DFT results

| crystal | space group | case | functional | total magnetic moment per cell [μ_B] | maximum spin magnetic moment on a single atom [μ_B] |
|---|---|---|---|---|---|
| IOF3 (iodine oxide trifluoride) | #19 | substitutional Sn impurity at the I site, 25% Sn-doped | r2SCAN+rVV10 | 1 | 0.210 |